Computed values

p(2×1)-O/W(110) with O at 0.5 ML in 3-fold hollow sites, recoil ejection of W from the surface, kick along the outward normal to the W atom, which has 10 W-W and 2 W-O bonds to the surface and lies 1.14 Å below the highest atom, 1.13 nm² cell at 0 K, one trajectory after a recoil of 14.23 eV; r²SCAN molecular dynamics; F_restoring on W at t = 139.83 fs: 2.17 eV/Å; F_restoring on W at t = 184.65 fs: 1.00 eV/Å; F_restoring on W at t = 244.14 fs: 0.32 eV/Å; F_restoring on W at t = 313.14 fs: 0.12 eV/Å